Computed values

## GaBO2S(010) surface (Ima2, orthorhombic), 18.0-Å-thick slab
DFT-PBE results
IP: 6.2 eV